Simulation summary

- Ca/Si co-substituted wurtzite Al₀.₇₅Sc₀.₂₅N with cation-site fractions of 4.17% Ca and 4.17% Si, no applied stress, one SQS realization with cell contents Al₃₂Sc₁₂Si₂Ca₂N₄₈: LDA (remark: the same calculation in r2SCAN+rVV10 missed its lab check) electromechanical coupling factor kt² 18.1 %
- one nickel atom incorporated on the molybdenum sublattice of Mo₃Si at 4.1 Å below the silicon-terminated (110) face: RPBE on rescaled rev-vdW-DF2 geometries (remark: the same calculation in rev-vdW-DF2 missed its lab check on pure metals) substitutional defect formation energy E_f (μ_Ni from ferromagnetic bulk Ni, μ_Mo from bulk Mo) 1.09 eV
- one copper atom incorporated on the silicon sublattice of ScSi at 2.1 Å below the scandium-terminated (010) face, axes c < a < b: RPBE on rescaled rev-vdW-DF2 geometries (remark: the same calculation in rev-vdW-DF2 missed its lab check on pure metals; run without spin, though it may be magnetic; reference state: run without spin, though it may be magnetic) impurity segregation energy, E(this site) − E(same site type 5.4 Å deep) -0.16 eV
- methylated amorphous SiO2 (a model of SiOCH), with 2.8 Si-CH3 and 1.4 OH per nm², carrying the product of C-H* + RuO4 → C-(RuO4·H)*, H2 adsorbed, 1.45 nm² cell: r2SCAN+rVV10 (remark: one patch of a glass that a learned potential made; the slab may have a lower form) Δμ_z of the cell on adsorption, with z along the outward normal and positive meaning positive end outward -0.01 e Å, ZPE correction to E_ads 0.06 eV, harmonic entropy change of adsorption, ΔS_ads(250 °C, 1 bar) -80 J/(mol K)
- MoCl₅ adsorbed on hydroxylated α-Al₂O₃(0001) with 15.3 × 10¹⁴ bridging OH per cm², adsorbed as the whole molecule, 0.73 per square nanometre: RPBE-D3//r2SCAN+rVV10 (remark: not checked against measurements; at best metastable, as a reacted form is lower in r2SCAN+rVV10; a bond of the surface opens) adsorbate binding energy E_b (more negative = stronger binding) -1.03 eV
- KCu4S3 (P4/mmm), r2SCAN structure: PBEsol Sharvin conductance per unit area through the (001) plane 0.101 ×10¹⁵ S/m², Sharvin conductance per unit area through the (100) plane 0.315 ×10¹⁵ S/m², Sharvin conductance per unit area through the (110) plane 0.292 ×10¹⁵ S/m², Sharvin conductance per unit area through the (101) plane 0.299 ×10¹⁵ S/m², Sharvin conductance per unit area through the (111) plane 0.284 ×10¹⁵ S/m²
- tungsten mononitride (Pm3̄m, no. 221), Fᵢ diffusion, at rest F takes a site of N and pushes that atom out, under 1 bar each of HF and H2, as if the solution stayed dilute and no compound formed: r2SCAN+rVV10 + harmonic transition-state theory on rescaled r2SCAN geometries and vibrations (remark: not checked against measurements; the lowest interstitial has a host atom off its site, which may take a high barrier to reach; in the undisturbed crystal it would dissolve less, bind to vacancies much more strongly and perhaps move faster; a lower path may have been missed; reaching this path from the most stable site may cost more) log10 permeability in atoms/(m·s) at 100 °C -66.6, log10 permeability in atoms/(m·s) at 400 °C -29.1, log10 permeability in atoms/(m·s) at 800 °C -11.7
- unsupported (110) thin film of polar orthorhombic HfO₂ (space group Pmn21) with a thickness of 5 metal-atom layers, indexing cell 3.4 × 5.1 × 3.8 Å, biaxial strain: -1.5%, adsorbates: none: r2SCAN+rVV10 (remark: not checked against measurements) γ_surf (mean of both faces, relative to the equally strained crystal) 1.6 J/m2, ΔE vs. unstrained bulk m-phase (P21/c) 568.0 meV per cation, bulk energy difference ΔE (equally strained parent crystal minus unstrained monoclinic P21/c) 126.8 meV per cation, size of the vacuum-level shift from one face to the other 0.00 eV
- c-boron arsenide, Alᵢ, Δμ_i = 0 for all elements, relative to the elemental phases: HSE06 (remark: a lower state may be missing; not checked against measurements) formation energy for E_F in the middle of the band gap 6.65 eV, stable charge state q at midgap E_F 2 e, defect formation energy ΔH_D,q (q = +3, E_F = E_V) 4.29 eV, defect formation energy ΔH_D,q (q = +2, E_F = E_V) 4.82 eV, defect formation energy ΔH_D,q (q = +1, E_F = E_V) 5.77 eV, defect formation energy ΔH_D,q (q = 0, E_F = E_V) 7.54 eV
- an adlayer of CH2CHCH2 on Mo(111), 1.2 nm² cell: rev-vdW-DF2 φ (coverage 0.8 nm⁻²) 4.04 eV, Δq_Bader per adsorbate (mean, negative for electron gain) at 0.8 nm⁻² -0.73 e, φ (coverage 1.7 nm⁻²) 3.90 eV, Δq_Bader per adsorbate (mean, negative for electron gain) at 1.7 nm⁻² -0.88 e, φ (coverage 2.5 nm⁻²) 3.75 eV, Δq_Bader per adsorbate (mean, negative for electron gain) at 2.5 nm⁻² -0.88 e
- gaseous In(allyl)3⁻, doublet, anion of: tris(allyl)indium: ωB97X-D3(BJ) E_ZPE 5.643 eV
- Mg/Ta co-substituted wurtzite AlN with cation-site fractions of 16.7% Mg and 8.33% Ta, no applied stress, one SQS realization with cell contents Al₃₆Mg₈Ta₄N₄₈: r²SCAN ε_⊥^S (static, E ⊥ c) 8.51, c-axis static dielectric constant, strain-clamped 10.34
- gas-phase dissociative ionization e⁻ + Ga(NMe3) → Ga + NMe3⁺ + 2 e⁻: ωB97M-V//ωB97X-D3(BJ) (remark: not checked against measurements) 0 K thermochemical limit for the reaction 8.16 eV
- star-C4 adsorbed on Al-terminated γ-TiAl(110), star-C4: three bare carbon atoms around a fourth: rev-vdW-DF2 net adsorbate charge (Bader partitioning of the electron density) -5.03 e, ΔΦ (after minus before adsorption) at one adsorbate per 1.37 nm² -0.05 eV, upper end of the adsorbate's harmonic vibrational spectrum 1139 cm^-1
- iridium monosilicide (Pnma, no. 62), freestanding [010]-oriented nanowire, 0.74 nm in diameter,, modeled as a periodic Ir₅Si₅ cell of 10 atoms: PBEsol on rescaled r2SCAN geometries (remark: functionals differ widely on its moments; its moments gain little, and may vanish with more k-points) largest local magnetic moment on any atom 0.00 Bohr magnetons
- magnesium oxide, P_O, charge state -1, free-carrier scattering neglected, defect concentration 1 × 10²⁰ cm⁻³, T = 300 K, RTA: HSE06 (partly with r2SCAN force constants) + T-matrix and Boltzmann transport (remark: the same calculation in r2SCAN missed its lab check on dopants that give free carriers; the defect's scattering is probably a little low) phonon frequency f_50 at 50% of the accumulated κ_ph 4.9 THz, phonon mean free path at 50% cumulative thermal conductivity 38 nm
- a free-standing (011) film of 8 cation layers cut from polar orthorhombic (Pca21) Hf0.5Zr0.5O2, polar axis c, Hf and Zr in alternate planes, with 1 × (F⁻ added on the positive face and O replaced by F on the negative face) per 37 Å² cell: r2SCAN+rVV10 (remark: not checked against measurements) tensile surface stress along the 5.25 Å in-plane lattice vector (compression negative) -0.20 N/m, transverse surface stress (90° to the 5.25 Å cell axis, tensile > 0) 3.56 N/m, abs. shear surface stress (along the 5.25 Å cell axis) 0.03 N/m
- antipolar orthorhombic (Pbca) HfO2 with Al on 12.5% of the cation sites and compensating vacancies on 3.12% of the O sites, with the dopants filling adjacent cation planes in turn, normal to the polar phase's b axis, no external stress, supercell composition Hf₂₈Al₄O₆₂: r2SCAN+rVV10 Al effective coordination number 5.1, average first-shell bond length of Al 1.900 angstrom, Hf effective coordination number 6.6, average first-shell bond length of Hf 2.123 angstrom, O effective coordination number 3.3, average first-shell bond length of O 2.088 angstrom
- one Cr atom on substrate-free monolayer 1H-WSe₂ with one vacant W site: r2SCAN+rVV10 (remark: this method missed its lab check) depth of the deepest binding site below the free-atom energy (positive if bound) 8.71 eV, energy at the most stable site relative to bulk Cr -4.96 eV, energy of the most strongly bound site measured from the adatom state on the pristine sheet -7.82 eV
- germanium dangling bond with two Ge neighbors and one O neighbor, near the interface between Ge(001) and Al₂O₃, 0.9 Å into the Ge from interface 1, the upper (001) face of Ge against Al2O3, total charge +1, reaction: Ge-H + H in a bond of the channel → bare Ge + H2: r2SCAN + transition-state theory with a kT/h prefactor (remark: one path at one site in one model; not checked against measurements) log₁₀ of the forward reaction rate (s⁻¹) including zero-point energy at 125 °C 2.7, log₁₀ of the forward reaction rate (s⁻¹) including zero-point energy at 400 °C 7.1
- short-circuited Hf(0001)/wurtzite AlN(0001)/Hf(0001) capacitor, 8 cation planes thick, hcp Hf strained to fit the film, single domain: r2SCAN+rVV10 (remark: not checked against measurements; an interface reacted) zero-field surface-normal polarization of the local structure at mid-thickness (layered hexagonal P6₃/mmc phase taken as P = 0) 136.4 μC/cm², electric flux density D at mid-thickness of the film 137.4 μC/cm², out-of-plane strain ε_33 at the film's midplane (reference: bulk at the same in-plane lattice) 0.1 %
- wurtzite ZnO (P63mc): r2SCAN + Boltzmann transport (3- and 4-phonon and isotope scattering) (remark: not checked against measurements) phonon thermal conductivity normal to the c-axis at 300 K 46.5 W/m-K, phonon thermal conductivity parallel to the c-axis at T = 300 K 51.2 W/m-K [experimental value: thermal conductivity = 54 W/(m K) (single crystal, along c, 300 K)]
- adsorbate-free Co (0001) facet: PBEsol ΔSCF on r2SCAN+rVV10 geometries (remark: its calibration, in a metal, may not carry over) binding energy of cobalt 2p3/2 core electrons in the bulk interior, relative to the Fermi energy and calibrated to one measured line 778.35 eV
- amorphous 1:1:4 indium-gallium-zinc oxide, In atom (bonded to 6 O at 2.16 to 2.36 Å), quenched sample no. 4, free of defects: HSE06 on r2SCAN geometries (remark: such values missed their lab check, which had only other elements; a learned potential made the glass) nuclear quadrupole interaction constant C_Q(¹¹⁵In) 195 MHz